| Crystal | Symmetry | System | Functional | Remark | λ | Electron mean free path λ (300 K) [nm] |
|---|---|---|---|---|---|---|
| ZrWN | Imma | on the lattice of TiWN | r2SCAN | - | 0.374 | 7.834 |
| CuAl2 intermetallic | Cmcm | - | PBEsol | - | 0.439 | 11.78 |
| Zr3Al intermetallic | Pmmn | lattice fixed to that of Zr3Sn | PBEsol | - | 0.664 | 1.852 |
| TiRuCu4 intermetallic | F-43m | lattice fixed to that of TiAgCu4 | PBEsol | - | 0.572 | 1.741 |
| PtRuAl2 intermetallic | Fm-3m | - | PBEsol | - | 0.131 | 55.68 |
| VTaC (vanadium tantalum carbide) | P2_1/m | lattice fixed to that of TiTaC | PBEsol | - | 0.209 | 7.736 |
| MgHfZn2 | Fm-3m | - | r2SCAN | - | 0.210 | 15.02 |
| AgAl7 intermetallic | C2/m | - | PBEsol | - | 0.444 | 12.78 |
| Ru5Cu3 | Amm2 | - | r2SCAN | - | 0.734 | 1.906 |
| MoRu3RhAl3 intermetallic | Amm2 | - | r2SCAN | doubtful | 0.104 | 19.54 |
| ReGe (rhenium germanide) | P2_13 | - | PBEsol | - | 0.673 | 2.030 |
| Hf3TaC4 (hafnium tantalum carbide) | Pmmm | - | r2SCAN | - | 0.398 | 10.16 |
| TiVMoRu intermetallic | F-43m | lattice fixed to that of TiVMoCo | PBEsol | - | 0.379 | 7.936 |
| MoNbW2C2 (molybdenum niobium tungsten carbide) | Pm | - | r2SCAN | - | 0.418 | 7.471 |
| TaW2MoP4 (tantalum tungsten molybdenum phosphide) | Amm2 | - | r2SCAN | - | 0.306 | 8.033 |
| TiSi4TaC6 | P3m1 | ε_biax = -1.2% in the (10-10) plane | r2SCAN | doubtful | 0.737 | 2.949 |